[r²SCAN] NbMoN₂ [Pmm2, #25], hafnium on the niobium site (Hf_{Nb}), substituted fraction x = 1/8 (remark: doubtful): ΔE_sub = -1.2 eV
[r²SCAN] AlGa₃N₄ [P3m1, #156], carbon on the nitrogen site (C_{N}) (site 4 of 4), substituted fraction x = 1/16: ΔE_sub = 3.6 eV
[MACE-MPA-0 (machine-learned potential)] MgF₂ [Imma, #74], bismuth on the magnesium site (Bi_{Mg}), substituted fraction x = 1/8: ΔE_sub = 4.4 eV
[GGA-PBEsol] lautite (CuAsS), silicon on the arsenic site (Si_{As}), substituted fraction x = 1/8: ΔE_sub = -0.3 eV
[GGA-PBEsol] SiGe [P1], Sb substituting for Ge (site 6 of 6), 1 in 24 (remark: doubtful: it includes the strain energy of another functional's geometry): ΔE_sub = 0.9 eV
[GGA-PBE] Zr₂Ta₅C₇ [P1̄, #2], tungsten on the tantalum site (W_{Ta}) (site 1 of 3), substituted fraction x = 1/10 (remark: doubtful: it includes the strain energy of another functional's geometry): ΔE_sub = 1.7 eV
[AM05] MoRu₂Al [Fm3̄m, #225], gallium on the aluminum site (Ga_{Al}), substituted fraction x = 1/8 (remark: doubtful: it includes the strain energy of another functional's geometry): ΔE_sub = 0.6 eV
[SevenNet-0 (machine-learned potential)] TiWAl₆ [C2/m, #12], cadmium on the aluminum site (Cd_{Al}) (next to 8 Al, 2 Ti and 2 W), substituted fraction x = 1/18: ΔE_sub = 1.2 eV
[DFT-LDA] pyrite-type SiP₂, germanium on the silicon site (Ge_{Si}), substituted fraction x = 1/8: ΔE_sub = 0.8 eV
[MACE-MPA-0 (machine-learned potential)] In₂AlAs₃ [I4̄m2, #119], silicon on the arsenic site (Si_{As}) (next to 2 Al and 2 In), substituted fraction x = 1/15: ΔE_sub = 1.3 eV
[r²SCAN] CaPd2Si2 [I4/mmm], Ge substituting for Si, 1 in 10: ΔE_sub = 0.2 eV
[PET-MAD-S 1.6 (machine-learned potential)] SnSi₄C₅ [P3m1, #156], gallium on the silicon site (Ga_{Si}) (site 1 of 4), substituted fraction x = 1/16: ΔE_sub = 1.6 eV
[vdW-DF-cx] HfSeS [P3m1, #156], gallium on the hafnium site (Ga_{Hf}) (site 1 of 2), substituted fraction x = 1/8 (remark: doubtful: it includes the strain energy of another functional's geometry): ΔE_sub = 4.0 eV
[DFT-LDA] Al₅P₂As₃ [R3m, #160], zinc on the aluminum site (Zn_{Al}) (site 3 of 5), substituted fraction x = 1/15 (remark: doubtful: it includes the strain energy of another functional's geometry): ΔE_sub = 1.4 eV
[PET-OMAD-S (machine-learned potential)] R8 Ge [R-3], B substituting for Ge (site 2 of 2), 1 in 32: ΔE_sub = 1.1 eV
[SCAN] GaP [R3̄m, #166], germanium on the phosphorus site (Ge_{P}), 1-in-14 doping, with +0.75% equibiaxial strain parallel to (0001) (remark: doubtful: it includes the strain energy of another functional's geometry): ΔE_sub = 1.3 eV